DFT results

At the DFT (PBEsol) level, HfZr2TiS8 [P-4m2] (remark: doubtful: it includes the strain energy of another functional's geometry) shows a formation energy of -1.29 eV per atom.
At the DFT (PBEsol) level, AlTaO4 [P-4m2] shows a formation energy of -2.78 eV per atom.
In the lab, GaP (F-43m) shows a formation enthalpy of -103.8 kJ/mol (from red phosphorus). According to MS2, wurtzite GaP [P63mc] has a formation energy of -0.40 eV per atom.
According to rVV10+SOC, Mg3Hg2ZnSe6 [P3m1] has a formation energy of -0.77 eV per atom.